Calculated properties

- ScZrCoZn in P4mm, No. 99, sheared by +1.5% between the [001] and [100] axes: PET-OMat-S (machine-learned potential) E_strain 0.481 meV per atom, shear stress 0.588 GPa
- NaLiGa₂Te₄ in I-4, No. 82: PET-OMAD-S+D3(BJ) (machine-learned potential) (remark: without LO-TO splitting) highest optical phonon frequency at Γ 294 1/cm